Compound, Symmetry, Method, Result
Na3FeS3, P21/c, r2SCAN, mean spins with what they induce (Fe) 4.65 μB
Co2Ga3, P-3m1, r2SCAN, mean spins with what they induce (Co) 0.66 μB
KMnSbSe3, P21/m, r2SCAN, mean spins with what they induce (Mn) 4.8 μB
Mn2TiO6, C2/m, r2SCAN+U+rVV10, mean spins with what they induce (Mn) 3 μB
BiCuO(AsO4), P-1, r2SCAN+U, mean spins with what they induce (Cu) 1 μB
PbMgNiO4, Imma, r2SCAN+U, mean spins with what they induce (Ni) 2 μB
Cu6MnTaSe8, F-43m, r2SCAN, mean spins with what they induce (Mn) 2.18 μB
C14H12MnN2O4S, P-1, r2SCAN+rVV10, mean spins with what they induce (Mn) 5 μB
Fr2MnBr4, P2_1/m, r2SCAN+U+rVV10, mean spins with what they induce (Mn) 5 μB
EuZn, Pm-3m, r2SCAN+U, mean spins with what they induce (Eu) 7.33 μB
C24H16HgMn2N4S6Sb2, P-1, r2SCAN+rVV10, mean spins with what they induce (Mn) 5 μB
RbPdRhF6, Imma, r2SCAN, mean spins with what they induce (Pd) 2 μB